A N atom occupying an O lattice site (N$_{\mathrm{O}}$) (next to 1 Ni and 3 Sc) in rhombohedral CaSc$_4$NiO$_8$ in R3m (sublattice concentration 1/16) was studied in vdW-DF-cx (remark: doubtful), where its computed largest gap near E$_F$ equals 1.001 eV.
Mo substituting for Mn (next to 12 Ni) in Mn2CoNi5 in P4/mmm (1 in 8) was studied in GGA-PBEsol, where its density of states N(E) averaged over approximately E$_F$ ± 0.4 eV equals 1.165 states/eV per atom, its spin polarization near E$_F$ equals 18.04 %, its net spin magnetisation per cell equals 31.84 Bohr magnetons and its max. atomic spin moment m$_s$ equals 3.136 Bohr magnetons.
Within r²SCAN, neutral interstitial Si (Si$_{\mathrm{i}}$) in monoclinic Ge$_7$Si$_7$C$_2$ in Cm (32-atom cell, μ$_i$ = μ$_i$(pure element)) is found to have a defect formation enthalpy ΔH$_f$ of 1.36 eV.
La substituting for Sr (10-fold site) in Sr3SiO5 in I4/mcm (1 in 12) was studied in LDA (remark: doubtful: it includes the strain energy of another functional's geometry), where its energy of substitution equals 1.42 eV.
Within GGA-PBEsol, the tetragonal AgCu$_2$Al (110) surface in P4mm (4.3 Å thin film) (remark: doubtful: the cells may differ in a second way, such as a distortion that only some of them made, so their differences needn't come from the stated change) is found to have a surface energy σ of 1.29 J/m^2.
Within GGA-PBEsol, a (101) surface slab of Ta$_4$PtNi (~8 Å thick, outermost Ni replaced by Cu) is found to have a mean nearest-neighbor separation of 2.558 Å, a distance between the outermost atomic planes of 6.216 Å and a nearest-neighbour separation between a substitutional atom and the host film of 2.524 Å.
Within HSE06, the orthorhombic Ta$_3$W$_2$Mo$_3$ (100) surface in Immm (4.8 Å thin film) (remark: doubtful: it includes the strain energy of another functional's geometry) is found to have a surface energy σ of 3.81 J/m^2.
CaPtPdIn in F-43m was studied in MACE-MPA-0 (machine-learned potential), where its bulk modulus B equals 90 GPa.
hexagonal CsAlF$_4$ in P-62m was studied in HSE06, where its computed largest gap near E$_F$ equals 9.332 eV and its computed HOMO-LUMO gap equals 9.332 eV.
Within HSE12, monoclinic Cd$_4$ZnHgS$_6$ in Cm is found to have a computed electronic band gap of 2.24 eV.
Within optB88-vdW, 1T'-TaTe$_2$ (remark: doubtful: a reported test of magnetic order or of stability may not show what is said of it) is found to have a density of states N(E) averaged over approximately E$_F$ ± 0.4 eV of 0.408 states/eV per atom.
Within HSE06, CeFe2P2 in I4/mmm, tetragonal (remark: doubtful: it includes the strain energy of another functional's geometry) is found to have an enthalpy of formation of -0.61 eV per atom.
Within rMS-RPBEl, the tetragonal ZrBi (110) surface in P4/nmm (11.2 Å thin film) is found to have a work function φ of 3.92 eV.
the orthorhombic Ir$_5$Pt (010) surface in Cmmm (17.3 Å thin film) was studied in HSE06, where its work function φ equals 5.82 eV.
Within LDA, the rhombohedral Al$_2$B$_2$P$_3$Sb (11-20) surface in R3m (3.7 Å thin film) is found to have an E$_{vac}$ − E$_{CBM}$ of 4.31 eV.
A nanosheet of orthorhombic TaMoS$_2$Se$_2$ in Pmc2$_1$ (1L) was studied in SG4, where its density of states N(E) averaged over approximately E$_F$ ± 0.2 eV equals 0.514 states/eV per atom.